DFT results

r²SCAN gives cubic BaZrO3 (Pm-3m) an optical permittivity ε_opt of 4.48. In experiments on it, the electronic permittivity is 4.
r2SCANh predicts that cubic BAs (F-43m) has an optical permittivity ε_opt of 8.95.
r2SCAN+D3 gives orthorhombic germanium monoselenide (remark: D3 may have made this false) an optical permittivity ε_opt of 12.2.
HSEsol gives magnesite (magnesium carbonate) an optical permittivity ε_opt of 2.65.